Calculated properties

Formula  System  Theory  Remark  Adsorption energy for molecular (undissociated) adsorption, negative if favourable [eV]
amorphous SiO$_2$ film surface with an areal OH density of 4.1/nm²  Mo(CO)6 adsorbed on a full inhibitor layer of butylphosphonic acid (bound by BuPO3H2 + OH* → PC4H10O3* + H2O; 3.4 per nm²), less one molecule per cell,, lateral cell area: 1.45 nm²  ωB97M-V//r2SCAN+rVV10  not checked against measurements; one patch of a glass that a learned potential made; the slab has a lower form  -0.99